Calculated properties

Compound, Space group, Theory, Formation energy [eV per atom], experiment
NaAlVO4, Cmc2_1, GGA-PBEsol, -2.48, -
FeCoP, Pnma, r²SCAN, -0.43, -
BeO, Pnnm, r²SCAN, -2.97, "BeO (wurtzite, P63mc): formation enthalpy -609.6 kJ/mol (298 K)"
NaVI3, R3c, r2SCAN+U+rVV10, -0.96, -
Li5Nd4LuSe2S8, P-1, r²SCAN, -2.02, -
TaNb4MoAl2, P-4m2, r2SCAN+rVV10, -0.22, -
NaFe(SeO4)2, C2/m, r²SCAN, -1.11, -
ScCoGa5, P4/mmm, GGA-PBE, -0.44, -